Computed values

HSE06 run on Si dangling bond back-bonded to two Si and one O near the HfSiO4/Si(001) interface, 0.6 Å into the Si from interface 2, the lower (001) face of Si against HfSiO4, total charge 0, reaction: Si• + H2 → Si-H + H (remark: one path at one site in one model; this method missed its lab check) finished: ΔE_rxn (separated reactants → separated products) = 1.04 eV
RPBE run on T4-type C adatom (directly above a second-layer C) with a dangling bond backed by three Si, near SiO2 on the polar faces of 4H-SiC, 0.5 Å into the amorphous SiO2 from interface 1, the Si face, (0001), of 4H-SiC against SiO2, total charge 0, reaction: C• + H2 → C-H + H (remark: one path at one site in one model; the same calculation in HSE06 missed its lab check) finished: ΔE_rxn (separated reactants → separated products) = 0.13 eV